Simulation summary

We ran HSE06 on Si substituting for C (next to 6 Ti) in Ti3NbC2N2 (R3m) (1 in 8) and found that its ΔE_sub is 4.08 eV.
When Al_{Ge} in zirconium gold germanide (Zr4AuGe) (P4/mcc, no. 124) (substituted fraction x = 1/4) is calculated with PET-MAD-S 1.6 (machine-learned potential), the ΔE_sub is 0.98 eV.
We ran PBEsol on Ge_{Al} (site 2 of 2) in scandium indium aluminum nitride (Sc2InAl3N6) (P-3m1, no. 164) (substituted fraction x = 1/12) and found that its ΔE_sub is 3.46 eV.
We ran PET-MAD-S 1.6 (machine-learned potential) on Ba_{Sr} in Sr-Zn-Al compound SrZn2Al6 (P4/mmm, no. 123) (substituted fraction x = 1/4) and found that its ΔE_sub is 0.29 eV.
When Cs_{Rb} in rubidium silver carbide (RbAgC2) (P4/mmm, no. 123) (substituted fraction x = 1/8) is calculated with MS-PBEl (remark: doubtful: it includes the strain energy of another functional's geometry), the ΔE_sub is 0.01 eV.
When Sb substituting for Te (site 1 of 2) in Ge6S3SeTe2 (P1) (1 in 4) is calculated with HSE06 (remark: doubtful: it includes the strain energy of another functional's geometry), the ΔE_sub is 0.76 eV.
When Cd_{In} in InAsS4 (I-4, no. 82) (substituted fraction x = 1/5) is calculated with r²SCAN+rVV10 (remark: doubtful: it includes the strain energy of another functional's geometry), the ΔE_sub is 1.61 eV.
We ran r²SCAN+SOC on Mg_{Li} in lithium beryllium antimonide (LiBeSb) (Cmc2_1, no. 36) (substituted fraction x = 1/8) and found that its ΔE_sub is 1.82 eV.
We ran PBEsol on Cl_{Br} (next to 3 Sc and 1 Y) in Sc2Y2BBr5 (C2/m, no. 12) (substituted fraction x = 1/15) and found that its ΔE_sub is -0.38 eV.
We ran SevenNet-0 (machine-learned potential) on Pb_{In} (site 2 of 4) in indium gallium aluminum antimonide (In4GaAlSb6) (Pmm2, no. 25) (substituted fraction x = 1/8) and found that its ΔE_sub is 0.09 eV.
We ran LDA on Te_{Se} (site 1 of 3) in Cu3SbSe4 (Pmn2_1, no. 31) (substituted fraction x = 1/16) (remark: doubtful: it includes the strain energy of another functional's geometry) and found that its ΔE_sub is 0.38 eV.
We ran vdW-DF3-opt2 on P_{Ge} in YLaGeSe (R3m, no. 160) (substituted fraction x = 1/7) (remark: doubtful: it includes the strain energy of another functional's geometry) and found that its ΔE_sub is -1.84 eV.
We ran PET-OMat-S (machine-learned potential) on Ag_{Mn} (next to 4 Co and 4 Mn) in inverse Heusler GaCoMn2 (substituted fraction x = 1/16) and found that its ΔE_sub is 1.91 eV.
When As_{P} (site 2 of 4) in strontium phosphide (SrP3) (C2/m, no. 12) (substituted fraction x = 1/24) is calculated with r²SCAN+SOC, the ΔE_sub is 0.23 eV.
We ran rev-vdW-DF2 on Sb_{Sn} (site 1 of 2) in SnZrS3Se (P3m1, no. 156) (substituted fraction x = 1/6) and found that its ΔE_sub is 0.90 eV.
We ran PBEsol on Ga_{Fe} in hafnium iron nitride (Hf3FeN) (Cmcm, no. 63) (substituted fraction x = 1/6) (remark: doubtful) and found that its ΔE_sub is -0.54 eV.
We ran PBEsol on vanadium replacing titanium (site 2 of 3) in Ti-Pd compound Ti5Pd (Cmmm, no. 65) (substituted fraction x = 1/20) and found that its ΔE_sub is 0.17 eV.
We ran optB88-vdW on Ge_{As} in ordered Ba0.5Ca0.5As (P-6m2, no. 187) (substituted fraction x = 1/16) (remark: doubtful: it includes the strain energy of another functional's geometry) and found that its ΔE_sub is 1.45 eV.
We ran PBEsol on Ru_{Ir} in Y-Ir-In compound Y4IrIn (F-43m, no. 216) (substituted fraction x = 1/4) and found that its ΔE_sub is 1.12 eV.
When As_{P} (site 2 of 6) in GaB2P3 (Cm, no. 8) (substituted fraction x = 1/12) is calculated with HSE06 (remark: doubtful: it includes the strain energy of another functional's geometry), the ΔE_sub is 0.49 eV.
When Pb_{Sn} in Pd-Sn compound Pd2Sn (Pnma, no. 62) (substituted fraction x = 1/8) is calculated with LDA (remark: doubtful: it includes the strain energy of another functional's geometry), the ΔE_sub is 1.03 eV.
We ran r2SCAN on Cl_{Se} (site 4 of 6) in a sheet of palladium zirconium tungsten selenide (PdZrWSe6) (substituted fraction x = 1/18) and found that its ΔE_sub is -0.04 eV.
We ran PBEsol on Al substituting for Cd in Na6CdGe2 (C2/m) (1 in 4) and found that its ΔE_sub is 0.38 eV.
We ran AM05 on Ru_{Zn} in zinc orthosilicate (Zn2SiO4) (I-42d, no. 122) (substituted fraction x = 1/16) (remark: doubtful: it includes the strain energy of another functional's geometry) and found that its ΔE_sub is 5.36 eV.